Relaxed structures from a DFT study of Mn substituting for Co at the coincidence interface of Si-terminated CoSi2(111) with N-terminated wurtzite AlN(000-1)

They can include metastable forms and reference structures, such as a clean host or a free molecule. Learned potentials proposed many of the starting structures, and made any amorphous part.

A slab (Al52Co35MnN52Si72, net moment 11.4 μB), relaxed in r2SCAN with the first 53 atoms held:
212
Lattice="11.2757 0 0 -5.6379 9.765 0 0 0 33.66" pbc="T T F"
N 0.176 6.709 13.651
N 9.715 0.719 13.846
N 4.488 2.232 13.799
N 7.559 2.936 13.782
N -0.649 3.712 13.794
N 2.351 4.533 13.793
N 5.415 5.24 13.789
N -2.798 5.924 13.778
N 3.19 7.514 13.79
N 6.253 8.213 13.85
N -2.012 8.928 13.806
N 0.988 9.7 13.783
N 1.488 1.466 13.862
Al 6.229 1.706 14.346
Al 3.259 0.918 14.441
Al 9.303 2.517 14.44
Al 4.09 4 14.354
Al 7.144 4.7 14.353
Al -1.04 5.482 14.376
Al 1.856 6.281 14.371
Al 4.889 6.96 14.434
Al -0.272 8.388 14.364
Al 1.117 3.248 14.46
Al -3.301 7.631 14.463
Al 2.716 9.279 14.459
Al 0.179 0.21 14.569
Si 2.111 7.807 16.637
Si -1.71 7.852 16.642
Si 2.057 1.276 16.737
Si 9.616 1.294 16.721
Si 0.177 4.501 16.654
Si 5.817 7.832 16.716
Si 5.848 1.311 16.752
Si 3.943 4.515 16.758
Si 7.682 4.557 16.756
Co 0.189 6.721 16.759
Co 0.189 0.208 17.189
Co 3.943 0.233 17.203
Co 7.775 0.165 17.151
Co -1.701 3.445 17.211
Co 1.996 3.418 17.222
Co 3.966 6.725 17.178
Co -3.564 6.808 17.154
Co 5.824 3.458 17.36
Si -1.681 5.663 17.95
Si 2.048 5.628 17.963
Si 0.211 8.884 17.974
Si 7.712 2.344 18.084
Si 0.158 2.354 18.128
Si 3.924 2.384 18.12
Si 5.842 5.656 18.052
Si -3.567 8.929 18.094
Si 3.972 8.88 18.094
N 3.216 0.968 6.537
N 9.28 2.466 6.5
N -1.122 5.465 6.548
N 4.951 6.968 6.501
N -0.26 8.471 6.539
N 0.176 0.207 6.617
N 6.244 1.714 6.627
N 1.04 3.209 6.616
N 4.081 3.968 6.552
N 7.111 4.719 6.625
N 1.91 6.225 6.622
N -3.29 7.731 6.614
N 2.782 9.23 6.613
Al 9.705 0.783 6.947
Al 4.462 2.233 6.929
Al -0.749 3.721 6.897
Al 5.327 5.244 6.913
Al 0.121 6.737 6.909
Al 3.281 7.459 6.939
Al 6.202 8.173 6.95
Al -1.95 9.019 6.909
Al 1.001 9.682 6.95
Al 1.532 1.44 6.965
Al 7.609 2.947 6.953
Al 2.39 4.451 6.958
Al -2.806 5.959 6.95
N 9.731 0.691 8.894
N 1.466 1.464 8.904
N 4.523 2.203 8.908
N 7.544 2.968 8.904
N -0.668 3.696 8.882
N 2.34 4.465 8.897
N 5.394 5.22 8.902
N -2.875 5.972 8.891
N 0.197 6.717 8.889
N 3.207 7.483 8.887
N 6.259 8.24 8.896
N -2.011 8.961 8.888
N 1.062 9.745 8.892
Al -1.113 5.454 9.342
Al -0.262 8.475 9.348
Al 0.181 0.21 9.448
Al 3.212 0.951 9.395
Al 6.247 1.719 9.431
Al 9.299 2.458 9.382
Al 1.045 3.213 9.432
Al 4.093 3.964 9.386
Al 7.111 4.718 9.426
Al 1.918 6.223 9.403
Al 4.954 6.976 9.385
Al -3.296 7.723 9.428
Al 2.784 9.229 9.428
N 3.204 0.952 11.349
N 9.299 2.456 11.333
N 4.084 3.975 11.34
N -1.12 5.448 11.282
N 1.931 6.23 11.313
N 4.948 6.987 11.337
N -0.27 8.48 11.29
N 2.778 9.241 11.349
N 0.181 0.21 11.377
N 6.243 1.711 11.357
N 1.065 3.21 11.358
N 7.126 4.71 11.351
N -3.302 7.707 11.354
Al 0.175 6.718 11.764
Al 9.723 0.714 11.907
Al 1.483 1.459 11.916
Al 4.498 2.216 11.862
Al 7.564 2.951 11.86
Al -0.674 3.714 11.854
Al 2.351 4.488 11.864
Al 5.391 5.232 11.856
Al -2.831 5.955 11.854
Al 3.212 7.489 11.862
Al 6.249 8.222 11.91
Al -1.998 8.958 11.861
Al 1.026 9.71 11.857
Si 7.717 0.202 19.548
Si -3.57 6.734 19.539
Si 0.189 6.724 19.494
Si 3.954 6.722 19.546
Si 0.185 0.206 19.579
Si 3.947 0.216 19.567
Si -1.7 3.457 19.565
Si 2.053 3.459 19.582
Si 5.829 3.463 19.634
Co -1.67 5.651 20.227
Co 2.048 5.656 20.242
Co 0.193 8.867 20.236
Co 7.716 2.362 20.341
Co 5.833 5.652 20.323
Co -3.567 8.892 20.338
Co 3.947 8.886 20.335
Co 0.177 2.373 20.368
Co 3.938 2.374 20.369
Si 2.063 1.291 21.11
Si 5.832 1.27 21.104
Si 9.581 1.284 21.138
Si 0.186 4.56 21.084
Si 3.933 4.569 21.072
Si 7.726 4.557 21.069
Si -1.681 7.803 21.088
Si 2.066 7.805 21.107
Si 5.828 7.807 21.102
Si 7.713 2.37 22.633
Si -1.679 5.64 22.571
Si 5.835 5.637 22.63
Si 2.067 5.652 22.586
Si -3.558 8.887 22.644
Si 0.199 8.881 22.567
Si 3.947 8.886 22.633
Si 0.175 2.37 22.671
Si 3.966 2.368 22.664
Co 2.072 1.29 23.403
Co 5.852 1.263 23.406
Co 9.565 1.273 23.444
Co 7.725 4.549 23.367
Co 0.19 4.562 23.372
Co 3.947 4.56 23.367
Co -1.67 7.801 23.379
Co 2.063 7.818 23.403
Co 5.83 7.806 23.399
Si 2.068 3.474 24.146
Si 5.835 3.462 24.145
Si -3.555 6.717 24.138
Si 0.193 0.205 24.177
Si 3.956 0.198 24.17
Si -1.681 3.468 24.161
Si 0.195 6.718 24.178
Si 3.946 6.722 24.162
Si 7.705 0.193 24.257
Si 2.076 1.294 25.696
Si 5.838 1.285 25.691
Si 9.575 1.28 25.73
Si 0.197 4.556 25.674
Si 3.954 4.553 25.67
Si 7.719 4.553 25.666
Si -1.683 7.798 25.672
Si 2.072 7.801 25.684
Si 5.839 7.801 25.689
Co 2.078 3.467 26.431
Co 5.828 3.458 26.439
Co -3.56 6.715 26.422
Co 0.204 0.221 26.467
Co 3.953 0.223 26.467
Co -1.669 3.462 26.453
Co 0.211 6.713 26.482
Co 3.944 6.716 26.459
Mn 7.685 0.178 26.931
Si 0.225 2.401 27.091
Si 3.931 2.402 27.086
Si -1.685 5.635 27.098
Si 2.08 5.594 27.104
Si 5.837 5.63 27.08
Si -3.556 8.878 27.094
Si 7.718 2.569 27.221
Si 4.137 8.793 27.247
Si -0.026 8.768 27.286

A slab (Al52Co35MnN52Si72, net moment 11.3 μB), relaxed in r2SCAN with the first 53 atoms held:
212
Lattice="11.2757 0 0 -5.6379 9.765 0 0 0 33.66" pbc="T T F"
N 0.176 6.709 13.651
N 9.715 0.719 13.846
N 4.488 2.232 13.799
N 7.559 2.936 13.782
N -0.649 3.712 13.794
N 2.351 4.533 13.793
N 5.415 5.24 13.789
N -2.798 5.924 13.778
N 3.19 7.514 13.79
N 6.253 8.213 13.85
N -2.012 8.928 13.806
N 0.988 9.7 13.783
N 1.488 1.466 13.862
Al 6.229 1.706 14.346
Al 3.259 0.918 14.441
Al 9.303 2.517 14.44
Al 4.09 4 14.354
Al 7.144 4.7 14.353
Al -1.04 5.482 14.376
Al 1.856 6.281 14.371
Al 4.889 6.96 14.434
Al -0.272 8.388 14.364
Al 1.117 3.248 14.46
Al -3.301 7.631 14.463
Al 2.716 9.279 14.459
Al 0.179 0.21 14.569
Si 2.111 7.807 16.637
Si -1.71 7.852 16.642
Si 2.057 1.276 16.737
Si 9.616 1.294 16.721
Si 0.177 4.501 16.654
Si 5.817 7.832 16.716
Si 5.848 1.311 16.752
Si 3.943 4.515 16.758
Si 7.682 4.557 16.756
Co 0.189 6.721 16.759
Co 0.189 0.208 17.189
Co 3.943 0.233 17.203
Co 7.775 0.165 17.151
Co -1.701 3.445 17.211
Co 1.996 3.418 17.222
Co 3.966 6.725 17.178
Co -3.564 6.808 17.154
Co 5.824 3.458 17.36
Si -1.681 5.663 17.95
Si 2.048 5.628 17.963
Si 0.211 8.884 17.974
Si 7.712 2.344 18.084
Si 0.158 2.354 18.128
Si 3.924 2.384 18.12
Si 5.842 5.656 18.052
Si -3.567 8.929 18.094
Si 3.972 8.88 18.094
N 3.216 0.968 6.536
N 9.28 2.467 6.501
N -1.122 5.465 6.548
N 4.951 6.968 6.501
N -0.26 8.471 6.539
N 0.176 0.207 6.617
N 6.244 1.714 6.627
N 1.04 3.209 6.616
N 4.081 3.968 6.551
N 7.111 4.72 6.625
N 1.91 6.225 6.622
N -3.29 7.731 6.614
N 2.782 9.23 6.613
Al 9.705 0.783 6.947
Al 4.462 2.233 6.928
Al -0.749 3.721 6.897
Al 5.327 5.244 6.912
Al 0.121 6.737 6.909
Al 3.281 7.458 6.939
Al 6.201 8.173 6.949
Al -1.95 9.019 6.909
Al 1.001 9.681 6.949
Al 1.532 1.44 6.964
Al 7.608 2.947 6.953
Al 2.391 4.451 6.957
Al -2.806 5.96 6.951
N 9.731 0.691 8.894
N 1.466 1.464 8.904
N 4.523 2.202 8.908
N 7.544 2.968 8.904
N -0.668 3.696 8.882
N 2.339 4.465 8.897
N 5.394 5.22 8.902
N -2.875 5.972 8.892
N 0.197 6.716 8.889
N 3.206 7.483 8.887
N 6.259 8.24 8.896
N -2.011 8.961 8.888
N 1.063 9.745 8.892
Al -1.113 5.453 9.343
Al -0.262 8.475 9.348
Al 0.181 0.21 9.448
Al 3.212 0.951 9.395
Al 6.247 1.719 9.431
Al 9.299 2.458 9.382
Al 1.045 3.213 9.432
Al 4.093 3.964 9.385
Al 7.111 4.718 9.427
Al 1.918 6.223 9.403
Al 4.954 6.976 9.384
Al -3.296 7.723 9.428
Al 2.784 9.229 9.428
N 3.204 0.952 11.349
N 9.299 2.456 11.333
N 4.084 3.975 11.339
N -1.12 5.448 11.282
N 1.931 6.23 11.313
N 4.948 6.987 11.337
N -0.27 8.48 11.29
N 2.777 9.241 11.349
N 0.181 0.21 11.376
N 6.243 1.71 11.357
N 1.065 3.21 11.358
N 7.126 4.71 11.352
N -3.302 7.707 11.354
Al 0.175 6.718 11.764
Al 9.723 0.714 11.907
Al 1.482 1.459 11.916
Al 4.498 2.216 11.862
Al 7.564 2.951 11.86
Al -0.674 3.714 11.854
Al 2.351 4.488 11.864
Al 5.39 5.232 11.856
Al -2.831 5.955 11.854
Al 3.211 7.489 11.862
Al 6.249 8.222 11.91
Al -1.998 8.958 11.861
Al 1.026 9.711 11.857
Si 7.715 0.204 19.549
Si -3.572 6.732 19.54
Si 0.19 6.722 19.502
Si 3.956 6.718 19.547
Si 0.187 0.207 19.578
Si 3.945 0.219 19.567
Si -1.701 3.458 19.565
Si 2.056 3.457 19.578
Si 5.825 3.465 19.633
Co -1.672 5.649 20.234
Co 2.052 5.649 20.244
Co 0.193 8.871 20.245
Co 7.714 2.363 20.339
Co 5.833 5.652 20.322
Co -3.568 8.893 20.338
Co 3.947 8.885 20.336
Co 0.18 2.375 20.36
Co 3.934 2.376 20.361
Si 2.064 1.293 21.116
Si 5.827 1.278 21.102
Si 9.581 1.287 21.113
Si 0.187 4.559 21.083
Si 3.94 4.565 21.093
Si 7.722 4.556 21.086
Si -1.683 7.803 21.082
Si 2.065 7.801 21.086
Si 5.829 7.805 21.102
Si 3.953 2.382 22.647
Si 7.71 2.378 22.632
Si -1.691 5.634 22.581
Si 2.078 5.633 22.586
Si 5.833 5.636 22.62
Si -3.561 8.891 22.643
Si 0.195 8.896 22.588
Si 3.952 8.887 22.642
Si 0.193 2.381 22.657
Co 2.074 1.297 23.411
Co 5.832 1.302 23.405
Co 9.585 1.292 23.407
Co 7.705 4.546 23.39
Co 0.193 4.559 23.37
Co 3.961 4.551 23.397
Co -1.679 7.802 23.37
Co 2.068 7.802 23.372
Co 5.834 7.802 23.399
Si 0.193 0.208 24.154
Si 3.956 0.201 24.166
Si 7.706 0.2 24.168
Si -1.682 3.471 24.16
Si 2.07 3.475 24.164
Si 5.834 3.467 24.224
Si -3.555 6.719 24.16
Si 0.194 6.721 24.153
Si 3.947 6.724 24.163
Si 2.072 1.293 25.698
Si 5.834 1.297 25.691
Si 9.595 1.29 25.695
Si 7.712 4.549 25.679
Si 0.195 4.554 25.671
Si 3.954 4.552 25.685
Si -1.681 7.803 25.672
Si 2.07 7.803 25.673
Si 5.834 7.809 25.689
Co 0.197 0.209 26.436
Co 0.195 6.72 26.443
Co 3.966 0.201 26.461
Co 7.701 0.201 26.463
Co -1.683 3.478 26.455
Co 2.074 3.481 26.46
Co -3.55 6.712 26.456
Co 3.941 6.716 26.459
Mn 5.835 3.469 26.871
Si 0.195 2.383 27.092
Si -1.654 5.651 27.099
Si 2.045 5.653 27.103
Si -3.56 8.885 27.094
Si 0.196 8.853 27.104
Si 3.953 8.888 27.095
Si 3.783 2.281 27.237
Si 7.885 2.28 27.236
Si 5.832 5.839 27.238

A slab (Al52Co35MnN52Si72, net moment 10.7 μB), relaxed in r2SCAN with the first 53 atoms held:
212
Lattice="11.2757 0 0 -5.6379 9.765 0 0 0 33.66" pbc="T T F"
N 0.176 6.709 13.651
N 9.715 0.719 13.846
N 4.488 2.232 13.799
N 7.559 2.936 13.782
N -0.649 3.712 13.794
N 2.351 4.533 13.793
N 5.415 5.24 13.789
N -2.798 5.924 13.778
N 3.19 7.514 13.79
N 6.253 8.213 13.85
N -2.012 8.928 13.806
N 0.988 9.7 13.783
N 1.488 1.466 13.862
Al 6.229 1.706 14.346
Al 3.259 0.918 14.441
Al 9.303 2.517 14.44
Al 4.09 4 14.354
Al 7.144 4.7 14.353
Al -1.04 5.482 14.376
Al 1.856 6.281 14.371
Al 4.889 6.96 14.434
Al -0.272 8.388 14.364
Al 1.117 3.248 14.46
Al -3.301 7.631 14.463
Al 2.716 9.279 14.459
Al 0.179 0.21 14.569
Si 2.111 7.807 16.637
Si -1.71 7.852 16.642
Si 2.057 1.276 16.737
Si 9.616 1.294 16.721
Si 0.177 4.501 16.654
Si 5.817 7.832 16.716
Si 5.848 1.311 16.752
Si 3.943 4.515 16.758
Si 7.682 4.557 16.756
Co 0.189 6.721 16.759
Co 0.189 0.208 17.189
Co 3.943 0.233 17.203
Co 7.775 0.165 17.151
Co -1.701 3.445 17.211
Co 1.996 3.418 17.222
Co 3.966 6.725 17.178
Co -3.564 6.808 17.154
Co 5.824 3.458 17.36
Si -1.681 5.663 17.95
Si 2.048 5.628 17.963
Si 0.211 8.884 17.974
Si 7.712 2.344 18.084
Si 0.158 2.354 18.128
Si 3.924 2.384 18.12
Si 5.842 5.656 18.052
Si -3.567 8.929 18.094
Si 3.972 8.88 18.094
Mn 0.63 4.962 5.185
N 1.033 3.309 6.382
N -1.016 5.432 6.385
N 1.847 6.144 6.389
N 3.206 0.991 6.542
N 9.288 2.443 6.534
N 4.947 6.959 6.49
N 0.19 0.225 6.592
N 6.254 1.708 6.633
N 4.108 3.971 6.611
N 7.157 4.718 6.607
N -3.275 7.715 6.587
N -0.271 8.476 6.569
N 2.775 9.186 6.6
Al 3.208 7.362 6.836
Al 1.502 1.558 6.862
Al 5.368 5.249 6.929
Al -2.729 5.944 6.876
Al 6.205 8.176 6.932
Al -1.958 9.029 6.922
Al 9.699 0.748 6.959
Al 4.48 2.228 6.959
Al 7.619 2.936 6.969
Al -0.724 3.653 6.992
Al 2.399 4.45 7.017
Al 0.172 6.779 7
Al 1 9.674 6.964
N 1.455 1.484 8.85
N -2.838 5.964 8.834
N 3.19 7.467 8.835
N 9.731 0.678 8.898
N 4.524 2.199 8.922
N 7.543 2.966 8.914
N -0.679 3.705 8.913
N 2.352 4.462 8.927
N 5.41 5.226 8.905
N 0.18 6.71 8.92
N 6.261 8.237 8.875
N -2.025 8.972 8.89
N 1.064 9.744 8.903
Al 0.193 0.215 9.425
Al 3.188 0.961 9.385
Al 6.249 1.714 9.443
Al 9.294 2.445 9.393
Al 1.049 3.215 9.435
Al 4.103 3.968 9.398
Al 7.13 4.724 9.415
Al -1.112 5.451 9.402
Al 1.919 6.219 9.405
Al 4.94 6.984 9.359
Al -3.295 7.714 9.406
Al -0.273 8.484 9.353
Al 2.786 9.208 9.417
N 3.196 0.956 11.344
N 9.298 2.45 11.339
N 4.092 3.976 11.347
N 7.135 4.716 11.343
N -1.123 5.449 11.308
N 1.931 6.232 11.315
N 4.945 6.989 11.323
N -3.303 7.7 11.338
N -0.275 8.484 11.293
N 2.778 9.232 11.344
N 0.186 0.211 11.363
N 6.244 1.711 11.364
N 1.064 3.208 11.36
Al 0.177 6.724 11.768
Al 9.724 0.707 11.901
Al 1.48 1.459 11.92
Al 4.497 2.215 11.862
Al 7.564 2.953 11.86
Al -0.675 3.707 11.861
Al 2.354 4.488 11.861
Al 5.395 5.237 11.85
Al -2.834 5.958 11.868
Al 3.212 7.487 11.865
Al 6.248 8.221 11.9
Al -2.004 8.96 11.855
Al 1.028 9.709 11.856
Si 7.715 0.202 19.544
Si -3.571 6.733 19.538
Si 0.187 6.724 19.494
Si 3.954 6.723 19.546
Si 0.183 0.205 19.579
Si 3.946 0.215 19.567
Si -1.702 3.455 19.565
Si 2.052 3.459 19.584
Si 5.829 3.462 19.633
Co -1.67 5.649 20.224
Co 2.047 5.659 20.245
Co 0.194 8.868 20.24
Co 7.714 2.359 20.343
Co 5.832 5.65 20.32
Co -3.568 8.892 20.335
Co 3.943 8.886 20.338
Co 0.173 2.371 20.369
Co 3.94 2.372 20.371
Si 2.063 1.291 21.11
Si 5.829 1.271 21.106
Si 9.58 1.284 21.14
Si 0.186 4.559 21.083
Si 3.932 4.569 21.069
Si 7.725 4.557 21.067
Si -1.683 7.801 21.084
Si 2.065 7.804 21.107
Si 5.828 7.806 21.098
Si 7.71 2.377 22.629
Si -1.684 5.641 22.566
Si 5.836 5.638 22.624
Si 2.063 5.651 22.589
Si -3.561 8.882 22.639
Si 0.191 8.877 22.566
Si 3.952 8.881 22.63
Si 0.17 2.367 22.672
Si 3.965 2.363 22.667
Co 2.068 1.285 23.402
Co 5.853 1.261 23.42
Co 0.184 4.559 23.369
Co 3.946 4.558 23.36
Co 7.722 4.552 23.364
Co -1.675 7.799 23.375
Co 2.061 7.82 23.415
Co 5.832 7.803 23.394
Co 9.559 1.272 23.456
Si 2.066 3.473 24.136
Si 5.828 3.47 24.137
Si -3.555 6.717 24.14
Si 0.2 0.203 24.17
Si 3.943 0.197 24.163
Si 7.704 0.193 24.176
Si -1.679 3.477 24.156
Si 0.187 6.707 24.167
Si 3.949 6.711 24.15
Si 2.074 1.272 25.699
Si 5.862 1.269 25.704
Si 9.558 1.27 25.731
Si 0.18 4.559 25.673
Si 3.963 4.558 25.665
Si 7.717 4.568 25.662
Si -1.696 7.789 25.668
Si 2.069 7.829 25.698
Si 5.851 7.792 25.685
Co 5.829 3.429 26.434
Co 2.075 3.463 26.417
Co -3.561 6.715 26.422
Co 3.92 6.73 26.449
Co 0.167 0.225 26.467
Co 3.985 0.228 26.464
Co -1.681 3.428 26.456
Co 0.232 6.731 26.471
Si 0.239 2.407 27.083
Si 3.916 2.407 27.074
Si 7.706 2.514 27.097
Si -1.673 5.627 27.102
Si 2.078 5.578 27.093
Si 5.823 5.623 27.081
Si 0.06 8.808 27.137
Si 4.067 8.814 27.113
Si -3.557 8.89 27.098

A slab (Al52Co35MnN52Si72, net moment 10.7 μB), relaxed in r2SCAN with the first 53 atoms held:
212
Lattice="11.2757 0 0 -5.6379 9.765 0 0 0 33.66" pbc="T T F"
N 0.176 6.709 13.651
N 9.715 0.719 13.846
N 4.488 2.232 13.799
N 7.559 2.936 13.782
N -0.649 3.712 13.794
N 2.351 4.533 13.793
N 5.415 5.24 13.789
N -2.798 5.924 13.778
N 3.19 7.514 13.79
N 6.253 8.213 13.85
N -2.012 8.928 13.806
N 0.988 9.7 13.783
N 1.488 1.466 13.862
Al 6.229 1.706 14.346
Al 3.259 0.918 14.441
Al 9.303 2.517 14.44
Al 4.09 4 14.354
Al 7.144 4.7 14.353
Al -1.04 5.482 14.376
Al 1.856 6.281 14.371
Al 4.889 6.96 14.434
Al -0.272 8.388 14.364
Al 1.117 3.248 14.46
Al -3.301 7.631 14.463
Al 2.716 9.279 14.459
Al 0.179 0.21 14.569
Si 2.111 7.807 16.637
Si -1.71 7.852 16.642
Si 2.057 1.276 16.737
Si 9.616 1.294 16.721
Si 0.177 4.501 16.654
Si 5.817 7.832 16.716
Si 5.848 1.311 16.752
Si 3.943 4.515 16.758
Si 7.682 4.557 16.756
Co 0.189 6.721 16.759
Co 0.189 0.208 17.189
Co 3.943 0.233 17.203
Co 7.775 0.165 17.151
Co -1.701 3.445 17.211
Co 1.996 3.418 17.222
Co 3.966 6.725 17.178
Co -3.564 6.808 17.154
Co 5.824 3.458 17.36
Si -1.681 5.663 17.95
Si 2.048 5.628 17.963
Si 0.211 8.884 17.974
Si 7.712 2.344 18.084
Si 0.158 2.354 18.128
Si 3.924 2.384 18.12
Si 5.842 5.656 18.052
Si -3.567 8.929 18.094
Si 3.972 8.88 18.094
Mn 7.981 1.228 5.187
N 6.348 1.693 6.392
N 9.207 2.401 6.389
N 2.757 9.335 6.381
N 0.192 0.222 6.526
N 4.096 3.964 6.493
N -1.141 5.444 6.532
N 3.25 0.976 6.607
N 1.029 3.213 6.591
N 7.099 4.731 6.628
N 1.913 6.237 6.593
N 4.928 7.003 6.603
N -3.292 7.727 6.62
N -0.251 8.461 6.574
Al 4.614 2.26 6.849
Al -0.783 3.691 6.851
Al 2.413 4.447 6.927
Al 5.351 5.191 6.935
Al -2.837 5.935 6.942
Al 0.108 6.715 6.913
Al 3.173 7.599 6.88
Al 9.79 0.706 6.998
Al 1.456 1.421 6.961
Al 7.541 3 7.035
Al 6.238 8.297 6.964
Al -1.927 8.959 6.965
Al 1.001 9.69 7.005
N -0.69 3.665 8.839
N 3.214 7.501 8.836
N 9.725 0.709 8.92
N 1.504 1.476 8.901
N 4.539 2.192 8.855
N 7.554 2.965 8.943
N 2.334 4.467 8.87
N 5.369 5.242 8.905
N -2.862 5.985 8.9
N 0.196 6.702 8.89
N 6.25 8.215 8.905
N -2.022 8.979 8.903
N 1.056 9.734 8.922
Al -1.114 5.437 9.331
Al 0.191 0.217 9.411
Al 3.227 0.971 9.427
Al 6.251 1.707 9.437
Al 9.294 2.451 9.436
Al 1.042 3.216 9.411
Al 4.082 3.954 9.357
Al 7.109 4.734 9.405
Al 1.926 6.225 9.381
Al 4.939 6.984 9.42
Al -3.301 7.718 9.44
Al -0.26 8.466 9.353
Al 2.783 9.243 9.431
N 1.061 3.214 11.344
N 4.082 3.97 11.323
N 7.12 4.716 11.343
N -1.117 5.437 11.276
N 1.938 6.233 11.297
N -0.276 8.472 11.294
N 0.188 0.212 11.361
N 3.212 0.957 11.361
N 6.239 1.712 11.361
N 9.301 2.459 11.36
N 4.939 6.99 11.35
N -3.302 7.71 11.36
N 2.779 9.237 11.352
Al -2.831 5.952 11.848
Al 0.176 6.711 11.758
Al 9.729 0.71 11.905
Al 1.482 1.463 11.91
Al 4.502 2.221 11.873
Al 7.559 2.958 11.858
Al -0.671 3.714 11.866
Al 2.351 4.488 11.855
Al 5.387 5.23 11.853
Al 3.206 7.491 11.873
Al 6.249 8.227 11.909
Al -1.997 8.957 11.868
Al 1.023 9.707 11.853
Si 7.716 0.202 19.544
Si -3.571 6.733 19.538
Si 0.188 6.724 19.494
Si 3.954 6.723 19.546
Si 0.183 0.205 19.579
Si 3.947 0.215 19.567
Si -1.702 3.455 19.565
Si 2.053 3.459 19.584
Si 5.829 3.462 19.633
Co -1.67 5.649 20.224
Co 2.047 5.659 20.245
Co 0.194 8.868 20.24
Co 7.714 2.359 20.343
Co 5.832 5.65 20.32
Co -3.568 8.892 20.335
Co 3.944 8.886 20.338
Co 0.174 2.371 20.369
Co 3.94 2.372 20.371
Si 2.063 1.291 21.11
Si 5.83 1.271 21.106
Si 9.581 1.284 21.14
Si 0.186 4.559 21.083
Si 3.933 4.569 21.069
Si 7.725 4.557 21.067
Si -1.683 7.801 21.084
Si 2.066 7.804 21.107
Si 5.828 7.806 21.098
Si 7.711 2.377 22.629
Si -1.684 5.641 22.566
Si 5.836 5.638 22.624
Si 2.063 5.651 22.589
Si -3.56 8.882 22.639
Si 0.191 8.878 22.566
Si 3.952 8.881 22.63
Si 0.171 2.367 22.672
Si 3.965 2.363 22.667
Co 2.069 1.285 23.402
Co 5.853 1.261 23.42
Co 0.184 4.559 23.369
Co 3.946 4.558 23.36
Co 7.723 4.552 23.364
Co -1.675 7.799 23.375
Co 2.061 7.82 23.415
Co 5.832 7.803 23.394
Co 9.56 1.272 23.456
Si 2.066 3.473 24.136
Si 5.829 3.471 24.137
Si -3.555 6.717 24.14
Si 0.201 0.203 24.17
Si 3.943 0.197 24.163
Si 7.704 0.193 24.176
Si -1.679 3.477 24.156
Si 0.187 6.707 24.167
Si 3.949 6.711 24.151
Si 2.074 1.272 25.699
Si 5.862 1.269 25.704
Si 9.558 1.27 25.731
Si 0.18 4.56 25.673
Si 3.964 4.558 25.665
Si 7.717 4.569 25.662
Si -1.696 7.789 25.668
Si 2.07 7.829 25.698
Si 5.851 7.792 25.685
Co 5.83 3.429 26.434
Co 2.076 3.463 26.417
Co -3.561 6.715 26.422
Co 3.921 6.73 26.449
Co 0.167 0.225 26.467
Co 3.985 0.228 26.464
Co -1.68 3.429 26.456
Co 0.232 6.732 26.471
Si 0.239 2.407 27.083
Si 3.916 2.407 27.074
Si 7.707 2.514 27.097
Si -1.673 5.628 27.102
Si 2.078 5.578 27.093
Si 5.824 5.623 27.081
Si 0.061 8.809 27.137
Si 4.067 8.814 27.113
Si -3.557 8.89 27.098
